Compound	System	Theory	Remark	Result
oxygen vacancy (V_O) in amorphous indium gallium oxide with In:Ga = 2:1	180-atom sample no. 8	HSE06 (relaxed in HSE06) + transition-state theory with r2SCAN prefactors	a learned potential made the glass; not checked against measurements	log10 D0 (cm²/s), q = +2, 100–400 °C -1.2
oxygen vacancy (V_O) in amorphous indium gallium zinc oxide with In:Ga:Zn = 1:2:1	171-atom sample no. 3	HSE06 (relaxed in HSE06) + transition-state theory with r2SCAN prefactors	a learned potential made the glass; not checked against measurements; corrected for the glass's own relaxation	log10 D0 (cm²/s), q = +2, 100–400 °C -2.5
oxygen vacancy (V_O) in amorphous indium gallium oxide with In:Ga = 1:5	180-atom sample no. 6	HSE06 + transition-state theory with r2SCAN prefactors	a learned potential made the glass; not checked against measurements; corrected for the glass's own relaxation	log10 D0 (cm²/s), q = +2, 100–400 °C -0.7
an O vacancy in amorphous In-Zn oxide (In:Zn = 1:5)	150-atom sample no. 1	r2SCAN + transition-state theory	a learned potential made the glass; not checked against measurements; corrected for the glass's own relaxation	log10 D0 (cm²/s), q = +2, 100–400 °C -0.4
hydrogen interstitial (H_i) in a-In-Ga-Zn-O with In:Ga:Zn = 1:4:1	174-atom sample no. 8	r2SCAN + transition-state theory	a learned potential made the glass; the activation energy is too high, to judge by measurements	log10 D0 (cm²/s), q = +1, 100–400 °C -0.2
oxygen vacancy (V_O) in amorphous indium gallium zinc oxide with In:Ga:Zn = 3:1:1	168-atom sample no. 6	HSE06 + transition-state theory with r2SCAN prefactors	a learned potential made the glass; not checked against measurements	log10 D0 (cm²/s), q = +2, 100–400 °C 0.3
H_i in amorphous InGaZnO4 with a low mass density of 4.75 g/cm³	168-atom sample no. 8	HISS + transition-state theory with r2SCAN prefactors	a learned potential made the glass; the activation energy is too high, to judge by measurements	log10 D0 (cm²/s), q = +1, 100–400 °C -1.7